r2SCAN run on N on O's site in amorphous In2O3, at an O site originally bonded to In at 2.09 Å, In at 2.10 Å, In at 2.17 Å (remark: a learned potential made the glass; not checked against measurements, and a related check on crystals missed; one site in one model; in a larger cell the conduction band may take its electrons) finished: charge-state transition level (1+/1−) referenced to the VBM = 0.72 eV